Simulation summary

β-Si3N4 (space group P63/m), P on Si's site next to interstitial O, net spin 0 μB at charge +1 and 1 μB at charge 0, in a metastable form at charge +1 by r2SCAN meta-GGA (remark: it has rearranged away from the named sites; the pair isn't bound at some charges; one charge would lose its carrier to a band; such energies were too low in their lab check) -> vertical emission energy for radiative electron capture at charge state +1 1.48 eV, vertical excitation energy from the VBM to the defect level, initial charge state +1 3.51 eV
rutile titanium(IV) oxide (space group P42/mnm), substitutional molybdenum on the titanium site (MoTi), total magnetic moment 2 μB for q = 0 and 3 μB for q = -1, metastable configuration at q = 0 by r2SCAN meta-GGA (remark: depends on the cell's size; the host also self-traps holes; such energies were too low in their lab check) -> vertical emission energy for radiative hole capture at charge state -1 1.49 eV
hafnium(IV) oxide (HfO2) (space group Pca21), substitutional nitrogen on the oxygen site (NO), O site with Hf coordination number 3 and average bond distance 2.10 Å, supercell moment 1 μB for charge +2, 0 μB for charge +1, metastable atomic arrangement for charge +2 by r2SCAN meta-GGA (remark: such energies were too low in their lab check) -> vertical emission energy for radiative electron capture at charge state +2 2.83 eV, vertical excitation energy from the VBM to the defect level, initial charge state +2 2.11 eV
α-aluminum(III) oxide (space group R-3c), vacancy-carbon pair (VO–CAl), total magnetic moment 0 μB for q = +1 and 1 μB for q = 0, metastable configuration at q = +1 by HSE06 hybrid DFT (remark: it has rearranged away from the named sites; one charge is never the lowest (negative U); such energies were too low in their lab check) -> vertical emission energy for radiative electron capture at charge state +1 2.36 eV, E_abs for electron photoemission to the conduction band from q = 0 (vertical) 5.90 eV, vertical emission energy for radiative hole capture at charge state 0 2.22 eV, vertical excitation energy from the VBM to the defect level, initial charge state +1 5.75 eV
hafnium zirconate (HfZrO4) (space group Pc), hydrogen-yttrium pair (H_i–Y_Zr), total magnetic moment 1 μB for q = -1 and 0 μB for q = -2, metastable configuration at q = -2 by r2SCAN meta-GGA (remark: one charge is never the lowest (negative U); the host also self-traps holes; such energies were too low in their lab check) -> vertical emission energy for radiative hole capture at charge state -2 0.26 eV
ceria (ceric oxide), substitutional scandium on the cerium site (ScCe), total magnetic moment 3 μB for q = +2 and 2 μB for q = +1 by HISS (remark: the same atoms are lower as another defect; such values missed their lab check) -> vertical emission energy for radiative electron capture at charge state +2 1.92 eV, vertical excitation energy from the VBM to the defect level, initial charge state +2 2.35 eV
monoclinic zirconium(IV) oxide (space group P21/c), substitutional lead on the zirconium site (PbZr), total magnetic moment 0 μB for q = 0 and 1 μB for q = -1 by HISS (remark: one charge is never the lowest (negative U); the host also self-traps holes; such values missed their lab check) -> vertical emission energy for radiative hole capture at charge state -1 2.62 eV, vertical excitation energy from the VBM to the defect level, initial charge state 0 5.18 eV
cubic Sc2O3 (space group Ia-3), N on O's site, net spin 1 μB at charge +4 and 2 μB at charge +3, in a metastable form at charge +3 by HISS (remark: it has rearranged away from the named sites; one charge is never the lowest (negative U); a lower electronic state was found; such values missed their lab check) -> vertical emission energy for radiative electron capture at charge state +4 1.46 eV, E_abs for electron photoemission to the conduction band from q = +3 (vertical) 3.95 eV, vertical emission energy for radiative hole capture at charge state +3 2.70 eV, vertical excitation energy from the VBM to the defect level, initial charge state +4 5.19 eV
4H-SiC (space group P63mc), vacancy of Si next to interstitial H, on the quasi-cubic site of Si, net spin 1 μB at charge -2 and 0 μB at charge -3 by DD-r²SCAN (remark: such values missed their lab check) -> vertical emission energy for radiative electron capture at charge state -2 0.28 eV, E_abs for electron photoemission to the conduction band from q = -3 (vertical) 1.10 eV, vertical emission energy for radiative hole capture at charge state -3 2.40 eV, vertical excitation energy from the VBM to the defect level, initial charge state -2 3.23 eV
zincblende zinc monoselenide, substitutional arsenic on the selenium site (AsSe), total magnetic moment 1 μB for q = 0 and 0 μB for q = -1 by HSE06 hybrid DFT (remark: such energies were too low in their lab check) -> vertical emission energy for radiative electron capture at charge state 0 1.39 eV, E_abs for electron photoemission to the conduction band from q = -1 (vertical) 2.14 eV, vertical emission energy for radiative hole capture at charge state -1 0.28 eV, vertical excitation energy from the VBM to the defect level, initial charge state 0 1.03 eV
w-aluminium nitride, substitutional molybdenum on the aluminum site (MoAl), total magnetic moment 1 μB for q = +2 and 2 μB for q = +1 by r2SCAN meta-GGA (remark: such energies were too low in their lab check) -> vertical emission energy for radiative electron capture at charge state +2 3.01 eV, E_abs for electron photoemission to the conduction band from q = +1 (vertical) 4.44 eV, vertical emission energy for radiative hole capture at charge state +1 0.47 eV, vertical excitation energy from the VBM to the defect level, initial charge state +2 1.90 eV
bixbyite diindium trioxide, substitutional osmium on the indium site (OsIn), In site in a shell of 6 O, mean radius 2.18 Å, charge states +2 and +1 with net moments of 3 μB and 2 μB respectively by r2SCAN meta-GGA (remark: the host also self-traps holes; such energies were too low in their lab check) -> vertical emission energy for radiative hole capture at charge state +1 0.92 eV
elemental silicon-I, carbon-platinum pair (C_i–Pt_Si), total magnetic moment 0 μB for q = 0 and 1 μB for q = -1, metastable configuration at q = -1 by r2SCAN meta-GGA (remark: the same atoms are lower as another defect; the spin is unsure; such energies were too low in their lab check) -> vertical emission energy for radiative electron capture at charge state 0 0.22 eV, E_abs for electron photoemission to the conduction band from q = -1 (vertical) 0.31 eV, vertical emission energy for radiative hole capture at charge state -1 0.46 eV, vertical excitation energy from the VBM to the defect level, initial charge state 0 0.56 eV
tetragonal strontium titanium trioxide (space group I4/mcm), substitutional osmium on the titanium site (OsTi), total magnetic moment 2 μB for q = +2 and 3 μB for q = +1 by DD-r²SCAN (remark: depends on the cell's size; may include a distortion of the host itself; such values missed their lab check) -> vertical emission energy for radiative electron capture at charge state +2 1.45 eV, E_abs for electron photoemission to the conduction band from q = +1 (vertical) 3.24 eV, vertical emission energy for radiative hole capture at charge state +1 0.52 eV, vertical excitation energy from the VBM to the defect level, initial charge state +2 2.30 eV
A-type lanthanum sesquioxide, substitutional carbon on the lanthanum site (CLa), total magnetic moment 2 μB for q = +3 and 1 μB for q = +2 by HSE06 hybrid DFT (remark: the same atoms are lower as another defect; such energies were too low in their lab check) -> vertical emission energy for radiative electron capture at charge state +3 3.56 eV
cubic yttrium sesquioxide, substitutional copper on the yttrium site (CuY), Y site with O coordination number 6 and average bond distance 2.28 Å, supercell moment 2 μB for charge 0, 1 μB for charge -1, metastable atomic arrangement for charge 0 by HSE06 hybrid DFT (remark: the host also self-traps holes; such energies were too low in their lab check) -> vertical emission energy for radiative hole capture at charge state -1 0.19 eV, vertical excitation energy from the VBM to the defect level, initial charge state 0 2.42 eV